formula, symmetry, case, functional, result, expt.
Ti2Mn2Ir2GaAl, C222, -, r2SCAN, 44 component of the elastic stiffness tensor in Voigt notation 128 GPa; 55 component of the elastic stiffness tensor in Voigt notation 117 GPa; 66 component of the elastic stiffness tensor in Voigt notation 117 GPa, -
Cs2Ga6Ge3S14, P-3m1, -, r2SCAN+rVV10, average volume of cesium atoms by Bader partitioning 37.0 Å³; average volume of gallium atoms by Bader partitioning 12.3 Å³; average volume of germanium atoms by Bader partitioning 15.1 Å³; average volume of sulfur atoms by Bader partitioning 29.9 Å³, -
Mo1 Ta3 Zr2, No. 166, -, r2SCAN, free-carrier plasma frequency 3.69 eV; rms electron group velocity at E_F 2.84 ×10⁵ m/s; interconnect figure of merit ρλ 11.0 ×10⁻¹⁶ Ω m²; minimum plasma energy ħω_p 3.57 eV; highest plasma frequency ω_p in any direction 3.93 eV; product of resistivity and electron mean free path along the most favourable axis 9.22 ×10⁻¹⁶ Ω m², -
LaMnSbO6, P312, -, r2SCAN+U, ∂E_g/∂p 28.3 meV/GPa; theoretical volume deformation potential of the band gap a_V -4.15 eV; theoretical volume deformation potential of the minimum direct band gap -4.27 eV; d ln M/d ln V 0.37; bulk modulus of elasticity 147 GPa, -
Mn1 Zr2, No. 12, -, r2SCAN, "n(Zr 4d) per atom summed over filled states 3.2; zirconium 4d band centre (filled states only, Fermi level at zero) -1.59 eV; n(Mn 3d) per atom summed over filled states 5.6; manganese 3d band centre (filled states only, Fermi level at zero) -2.94 eV", -
C32H32N2, No. 2, -, r2SCAN+rVV10, 24 component of the elastic stiffness tensor in Voigt notation 4.2 GPa; 25 component of the elastic stiffness tensor in Voigt notation -2.9 GPa; 26 component of the elastic stiffness tensor in Voigt notation 1.0 GPa; 34 component of the elastic stiffness tensor in Voigt notation 1.6 GPa; 35 component of the elastic stiffness tensor in Voigt notation 0.7 GPa; 36 component of the elastic stiffness tensor in Voigt notation 0.1 GPa, -
Y2FeCo3, P63/mmc, -, r2SCAN, net magnetization 0.97 μ_B/atom, -
Cs2NaAs, P63/mmc, -, r2SCAN+rVV10, modulus of rigidity 8.3 GPa; Young's modulus 20.9 GPa; Poisson's ratio (μ) 0.26; density 3.87 g/cc; bulk modulus of elasticity 13.7 GPa; Ranganathan–Ostoja-Starzewski anisotropy index 0.73, -
In1 Po2 Y1, No. 166, -, r2SCAN+rVV10, V_zz(Po) 11.2 ×10²¹ V/m²; EFG asymmetry parameter η at the Po site 0.00, -
SrY2InO, P4/mmm, -, r2SCAN, DOS at E_F 0.42 per eV per atom, -
C10H8F6N8O, No. 9, -, r2SCAN+rVV10 shifted to the HSE06 gap, refractive index in the long-wavelength limit 1.67; electronic dielectric constant 2.77; n(589 nm) 1.70; long-wavelength birefringence 0.338; birefringence value (Δn) at λ = 589 nm 0.376; V_d 28, -
La2Ir4Ga3Sn, P-4m2, -, r2SCAN, "ε″ (interband, 0.5 eV) 36; ε″ (interband, 0.75 eV) 35; ε″ (interband, 1 eV) 37; ε″ (interband, 1.25 eV) 25; ε″ (interband, 1.5 eV) 28; ε″ (interband, 2 eV) 21", -
Mg1 O4 Te1, No. 14, -, r2SCAN, bulk modulus K 148 GPa, -
Bi2 La1, No. 63, -, r2SCAN+rVV10, electronic density of states N(E_F) with SO coupling 0.43 per eV per atom, -
Os1 Sb2, No. 58, -, r2SCAN shifted to the HSE06 gap, refractive index in the long-wavelength limit 4.02; electronic dielectric constant 16.1; n(589 nm) 4.44; long-wavelength birefringence 0.584; birefringence value (Δn) at λ = 589 nm 0.564; optical absorption edge at 1 μm⁻¹ (direct transitions only) 1.44 eV, -
Ir5 Mg1 Sc6, No. 71, -, r2SCAN, enthalpy of formation -0.96 eV per atom, -
CoAl6Ge2, P-62m, -, r2SCAN, closest Co–Al contact distance 2.42 angstrom; closest Al–Ge contact distance 2.57 angstrom, -
skutterudite CoAs3, No. 204, -, HSE06, theoretical minimum direct band gap 0.66 eV; theoretical band-gap energy (incl. SOC) 0.57 eV; theoretical smallest direct gap including spin–orbit coupling (SOC) 0.65 eV, "band gap 0.25 eV (thermal gap, approximate), band gap 0.18 eV (polycrystal, approximate, thermal activation, hot-pressed, Hall coefficient vs temperature)"
CaSn7, Fm-3m, -, r2SCAN, "ε″ (interband, 3 eV) 6.7; ε″ (interband, 5 eV) 2.9", -
Si3 Ti5, No. 140, -, r2SCAN, free-carrier plasma frequency 2.18 eV; rms electron group velocity at E_F 1.97 ×10⁵ m/s; interconnect figure of merit ρλ 23.0 ×10⁻¹⁶ Ω m²; minimum plasma energy ħω_p 1.46 eV; highest plasma frequency ω_p in any direction 2.47 eV; product of resistivity and electron mean free path along the most favourable axis 18.3 ×10⁻¹⁶ Ω m², -
LiZnAsS4, I-4, -, r2SCAN, "in-plane (ab) hole effective mass 1.3 mₑ; c-axis hole mass m_h,c 1.6 mₑ", -
B1 Ga1 Mg2 O5, No. 55, -, r2SCAN shifted to the HSE06 gap, optical absorption edge at 1 μm⁻¹ (direct transitions only) 6.25 eV; theoretical offset of the absorption onset above the band gap 0.17 eV; optical absorption edge at 10 μm⁻¹ (direct transitions only) 7.20 eV; α_direct at λ = 589 nm 0.00 per μm; ideal solar cell efficiency for a 0.5 μm thick absorber with direct absorption only 0.0 %, -
Sb2 V1, No. 140, -, r2SCAN, NN Sb–Sb separation 2.86 angstrom; closest V–Sb contact distance 2.89 angstrom, -
Rb2 Te3, No. 62, -, HSE06, theoretical minimum direct band gap 1.63 eV; theoretical band-gap energy (incl. SOC) 1.36 eV; theoretical smallest direct gap including spin–orbit coupling (SOC) 1.46 eV, -
Bi1 Pd6 Se1, No. 166, -, r2SCAN, theoretical energy band gap 0.00 eV, -
Ba1 C1 N2, No. 152, -, r2SCAN with spin–orbit coupling, spin splitting ΔE_VB 10 meV; conduction-band spin splitting 0.00 meV, -
Co1 Pd1 V6, No. 200, -, r2SCAN, average volume of vanadium atoms by Bader partitioning 11.3 Å³; average volume of cobalt atoms by Bader partitioning 16.5 Å³; average volume of palladium atoms by Bader partitioning 19.6 Å³, -
Y2RuPd, Fm-3m, -, r2SCAN, enthalpy of formation -0.62 eV per atom, -
Cl6 Fr1 Ir1, No. 166, -, r2SCAN+rVV10, wavelength of the reflectance dip 600 nm; reflectance at the dip 4 %, -
Li6NiF8, Fm-3m, -, r2SCAN+U, mean combined spin moment of each Ni atom and the polarization it induces 2 μB, -
Co6 Ir1 Pt1, No. 187, Mössbauer signal from 193Ir nuclei, r2SCAN, iridium isomer shift referenced to metallic iridium 0.71 mm/s, -
Cs1 Li1 O2 Rb2, No. 58, -, r2SCAN with spin–orbit coupling, spin splitting ΔE_VB 0.00 meV; valence-band spin-splitting strength α_v 0.00 eV Å; conduction-band spin splitting 0.00 meV; spin-splitting parameter α of the conduction band 0.00 eV Å, -